Simulation summary

We ran r2SCAN+U+rVV10 on Fr3Fe2Br8 (Cm) and found that its nearest neighbours (Fe–Br) is 2.34 Å and its nearest neighbours (Fr–Br) is 3.59 Å.
When C5H6OS2 (P21/c) is calculated with r2SCAN+rVV10, the nearest neighbours (C–H) is 1.09 Å, the nearest neighbours (C–O) is 1.21 Å, the nearest neighbours (C–C) is 1.35 Å and the nearest neighbours (C–S) is 1.74 Å.
We ran r2SCAN meta-GGA on GaIrSc (No. 62) and found that its nearest neighbours (Ir–Ga) is 2.51 Å and its nearest neighbours (Sc–Ir) is 2.69 Å.
We ran r2SCAN meta-GGA on CaIn3Rh4 (No. 123) and found that its nearest neighbours (Rh–In) is 2.75 Å and its nearest neighbours (Ca–Rh) is 2.86 Å.